DFT results

PtCdNa$_{2}$O$_{4}$ (P2/m) was studied in r²SCAN, where its average atomic basin volume of sodium from Bader analysis equals 8.0 Å3, its average atomic basin volume of cadmium from Bader analysis equals 14.4 Å3, its average atomic basin volume of platinum from Bader analysis equals 13.3 Å3 and its average atomic basin volume of oxygen from Bader analysis equals 13.1 Å3.